1. Al(C2H5)Br2 adsorbed on Al-terminated Al3Ti(110): detailed balance with unit sticking on optB88-vdW//rev-vdW-DF2 (remark: the same calculation in rev-vdW-DF2 missed its lab check on binding energies; some starts fell apart, so it may be short-lived) common logarithm of the desorption rate coefficient k$_{des}$ in s⁻¹ at 200 °C -2.1, common logarithm of the desorption rate coefficient k$_{des}$ in s⁻¹ at 300 °C 1.4, common logarithm of the desorption rate coefficient k$_{des}$ in s⁻¹ at 400 °C 3.7
2. H$_{2}$O/Al$_{3}$Ta(110) (Al-terminated): detailed balance with unit sticking on RPBE//rev-vdW-DF2 (remark: the same calculation in rev-vdW-DF2 missed its lab check on binding energies) common logarithm of the desorption rate coefficient k$_{des}$ in s⁻¹ at 200 °C 13.0, common logarithm of the desorption rate coefficient k$_{des}$ in s⁻¹ at 300 °C 13.3, common logarithm of the desorption rate coefficient k$_{des}$ in s⁻¹ at 400 °C 13.5
3. CH3C(CH2)CH3 adsorbed on Si-terminated tetragonal WSi2(112): detailed balance with unit sticking on rev-vdW-DF2 (remark: this method missed its lab check on binding energies) common logarithm of the desorption rate coefficient k$_{des}$ in s⁻¹ at 200 °C 5.3, common logarithm of the desorption rate coefficient k$_{des}$ in s⁻¹ at 300 °C 7.4, common logarithm of the desorption rate coefficient k$_{des}$ in s⁻¹ at 400 °C 9.0
4. SiI3N(C(CH3)(NCH3))(CH3) adsorbed on Si-terminated IrSi(011) (axes b < a < c): detailed balance with unit sticking on r²SCAN+rVV10//rev-vdW-DF2 (remark: the same calculation in rev-vdW-DF2 missed its lab check on binding energies; a lower, chelated state may have been missed) common logarithm of the desorption rate coefficient k$_{des}$ in s⁻¹ at 200 °C 2.5, common logarithm of the desorption rate coefficient k$_{des}$ in s⁻¹ at 300 °C 5.6, common logarithm of the desorption rate coefficient k$_{des}$ in s⁻¹ at 400 °C 7.8
5. AlH$_{2}$(CH$_{3}$) on Al-terminated θ-CuAl$_{2}$(001): detailed balance with unit sticking on optB88-vdW//rev-vdW-DF2 (remark: the same calculation in rev-vdW-DF2 missed its lab check on binding energies) common logarithm of the desorption rate coefficient k$_{des}$ in s⁻¹ at 200 °C -2.0, common logarithm of the desorption rate coefficient k$_{des}$ in s⁻¹ at 300 °C 1.3, common logarithm of the desorption rate coefficient k$_{des}$ in s⁻¹ at 400 °C 3.6
6. cyclo[CH$_{2}$CH$_{2}$CH$_{2}$CH$_{2}$CH$_{2}$] surface species on molybdenum (321): detailed balance with unit sticking on optB88-vdW//rev-vdW-DF2 (remark: the same calculation in rev-vdW-DF2 missed its lab check on binding energies) common logarithm of the desorption rate coefficient k$_{des}$ in s⁻¹ at 200 °C 10.1, common logarithm of the desorption rate coefficient k$_{des}$ in s⁻¹ at 300 °C 11.2, common logarithm of the desorption rate coefficient k$_{des}$ in s⁻¹ at 400 °C 12.0
7. RuI$_{3}$ on CsCl-type RuSi(110) terminated by both Ru and Si: detailed balance with unit sticking on RPBE//rev-vdW-DF2 (remark: the same calculation in rev-vdW-DF2 missed its lab check on binding energies) common logarithm of the desorption rate coefficient k$_{des}$ in s⁻¹ at 200 °C -15.9, common logarithm of the desorption rate coefficient k$_{des}$ in s⁻¹ at 300 °C -9.8, common logarithm of the desorption rate coefficient k$_{des}$ in s⁻¹ at 400 °C -5.5
8. cyclo[CH$_{2}$CH$_{2}$CH$_{2}$CH$_{2}$CH$_{2}$CH$_{2}$CHCH] surface species on rhodium (211): detailed balance with unit sticking on optB88-vdW//rev-vdW-DF2 (remark: the same calculation in rev-vdW-DF2 missed its lab check on binding energies) common logarithm of the desorption rate coefficient k$_{des}$ in s⁻¹ at 200 °C -4.2, common logarithm of the desorption rate coefficient k$_{des}$ in s⁻¹ at 300 °C -0.4, common logarithm of the desorption rate coefficient k$_{des}$ in s⁻¹ at 400 °C 2.3
9. CH$_{3}$NC(CH$_{3}$)NCH$_{2}$ adsorbed on the Ni(111) surface: detailed balance with unit sticking on RPBE//rev-vdW-DF2 (remark: the same calculation in rev-vdW-DF2 missed its lab check on binding energies) common logarithm of the desorption rate coefficient k$_{des}$ in s⁻¹ at 200 °C 8.7, common logarithm of the desorption rate coefficient k$_{des}$ in s⁻¹ at 300 °C 10.4, common logarithm of the desorption rate coefficient k$_{des}$ in s⁻¹ at 400 °C 11.6
10. Al(CH$_{3}$)$_{3}$(ads) on CoAl(110) with Al/Co termination: detailed balance with unit sticking on rev-vdW-DF2 (remark: this method missed its lab check on binding energies; some starts fell apart, so it may be short-lived) common logarithm of the desorption rate coefficient k$_{des}$ in s⁻¹ at 200 °C 5.2, common logarithm of the desorption rate coefficient k$_{des}$ in s⁻¹ at 300 °C 7.5, common logarithm of the desorption rate coefficient k$_{des}$ in s⁻¹ at 400 °C 9.0
11. CH$_{3}$CHCHN(CH$_{3}$)CH$_{3}$(ads) on NiSi(111) with Ni/Si termination: detailed balance with unit sticking on optB88-vdW//rev-vdW-DF2 (remark: the same calculation in rev-vdW-DF2 missed its lab check on binding energies) common logarithm of the desorption rate coefficient k$_{des}$ in s⁻¹ at 200 °C -1.0, common logarithm of the desorption rate coefficient k$_{des}$ in s⁻¹ at 300 °C 2.6, common logarithm of the desorption rate coefficient k$_{des}$ in s⁻¹ at 400 °C 5.2
12. Al(C$_{2}$H$_{5}$)$_{2}$(acetylacetonate) adsorbed on Al/Ir-terminated IrAl(110), acac: acetylacetonate: detailed balance with unit sticking on rev-vdW-DF2 (remark: this method missed its lab check on binding energies; a bond is so stretched that an adsorbate may be little more than its pieces) common logarithm of the desorption rate coefficient k$_{des}$ in s⁻¹ at 200 °C 1.9, common logarithm of the desorption rate coefficient k$_{des}$ in s⁻¹ at 300 °C 5.5, common logarithm of the desorption rate coefficient k$_{des}$ in s⁻¹ at 400 °C 8.1